Nb3W4 (#166) / PET-MAD-S 1.6 (machine-learned potential) / cell volume per atom 16.8 Å³/atom
GeTe (#83), (100) facet, 11.1 Å film / LDA / electron affinity (EA) 4.40 eV [observed: GeTe (R3m): electron affinity 4.2 eV (2e+20 carriers per cm³, from Al-Al2O3-GeTe junction, tunnelling)]
MnIr3Al2 (#164) / optB88-vdW / electronic density of states near the Fermi level (within about 0.2 eV) 0.361 states/eV per atom / spin polarization around the Fermi energy 83.33 % / largest local magnetic moment (spin contribution) 3.464 Bohr magnetons
HfVGa (#129), (100) facet, 3.7 Å film / PBEsol+DMFT / largest long-lived d-shell local moment in the paramagnetic state 0.754 Bohr magnetons / largest instantaneous d-shell magnetic moment 2.098 Bohr magnetons / quasiparticle mass enhancement 1/Z 1.349
Ti3Ir2NiGa3 (P-62m) / r²SCAN+rVV10 / formation energy from the elements -0.81 eV per atom
RbNaPtAs2 (#15) / HLE16 / computed maximum bandgap in the neighbourhood of the Fermi energy 1.203 eV / computed E_gap (HOMO-LUMO) 1.203 eV
YScAg4 (Cmmm) / MACE-MPA-0 (machine-learned potential) (remark: without LO-TO splitting) / highest phonon wavenumber at q = 0 (without LO–TO splitting) 187 1/cm
PtPdIn (C2/m) / r²SCAN+SOC (remark: doubtful: it includes the strain energy of another functional's geometry) / formation energy from the elements -0.50 eV per atom
Sc3AsS2 (#12), P atom occupying an As lattice site, 1 in 5 / r2SCAN / unit-cell parameter a 6.482 Å / cell length b 11.22 Å / cell length c 3.746 Å / avg. dopant–NN distance (6 neighbors) 2.580 Å / relative change in volume per atom -0.569 %
Cs2AuAs (#63) / PBEsol / hole conductivity effective mass (directional harmonic mean) 0.799 m0
Heusler HfNi2Sn, (110) facet, 8.8 Å film / r²SCAN+rVV10 / electronic density of states near the Fermi level (within about 0.2 eV) 0.673 states/eV per atom
L12 CrPt3, Sn atom occupying a Cr lattice site, 1 in 8 / r2SCAN (remark: doubtful) / net magnetic moment of the simulation cell (spin only) 21.81 Bohr magnetons
AgBi2Se3Cl (#11), (010) facet, 6.1 Å film / r2SCAN / electron affinity (EA) 4.06 eV
AlSnS2 (#140), (100) facet, 11.7 Å film / r2SCAN / computed band-gap energy 0.00 eV
Hf2Pt3Pd (#99) / PBEsol / cell volume per atom 16.8 Å³/atom
Y4SnC2Bi (#187), neutral Y vacancy defect (site 1 of 2), 32-atom cell / r2SCAN / mean outward displacement of first-shell atoms from the defect site 0.223 Å / maximum host-atom displacement 0.269 Å